Simulation summary

rhombohedral LuNaO₂ (space group R-3m) | r²SCAN | electron mass in the lightest direction: 0.39 mₑ | electron mass in the heaviest direction: 0.43 mₑ | density-of-states mass of the electrons: 0.39 mₑ | electrons' distance to the next band at their edge: 2.60 eV | electrons' least distance to the next band, among the states near their edge: 2.44 eV | hole mass in the lightest direction: 1.39 mₑ